DFT results

Ni2AuCuSn4 in P2/m, monoclinic by r2SCAN → density of states within about 0.2 eV of the Fermi energy 0.419 states/eV per atom
InAuSb2 in P3m1, trigonal, at the lattice parameters of InGaSb2 by PBE → density of states within about 0.2 eV of the Fermi energy 0.808 states/eV per atom, average Fermi velocity 4.468 10⁵ m/s
Co2AgAl in P-6m2, hexagonal by SCAN → density of states within about 0.2 eV of the Fermi energy 0.516 states/eV per atom, average Fermi velocity 3.956 10⁵ m/s, spin polarization around the Fermi energy -30.27 %, maximum local spin moment 1.600 Bohr magnetons
nickel germanide in P6/mmm, hexagonal by r2SCAN → density of states within about 0.2 eV of the Fermi energy 0.638 states/eV per atom